Computed values

| Formula | Space group | System | Method | Remark | Result |
|---|---|---|---|---|---|
| monoclinic LaTe4Tl5 | C2/m | - | N12 | doubtful: it includes the strain energy of another functional's geometry | E_f -0.5 eV per atom |
| orthorhombic F4Pd | Cmce | sheet, 2 layers | rev-vdW-DF2 | - | vacuum work function 9.3 eV |
| h-InO3Y | - | Fe replacing In, 1 in 6 | PBEsol | - | net spin magnetic moment per cell 5 Bohr magnetons; maximum spin magnetic moment on a single atom 3.787 Bohr magnetons |
| hexagonal AsCaCu (11-20) | P-6m2 | 4.1 Å film | PBEsol | - | surface energy σ 1.1 J/m^2 |
| tetragonal AlTi (0 0 1) | I41/amd | 6.6 Å film | MS-B86bl | - | vacuum work function 4.0 eV |
| SrPd2In | P63/mmc | (10-10) surface, 7.9 Å film | MS1 | - | vacuum work function 3.2 eV |
| tetragonal MoNb2Si2 | P4/mbm | neutral C interstitial defect, 30-atom cell, from the pure elements | r2SCAN | - | ΔEf 0.7 eV |
| Zn2GaNO2 | Cmc21 | - | SevenNet-l3i5 (machine-learned potential) | - | V/N 12 Å³/atom |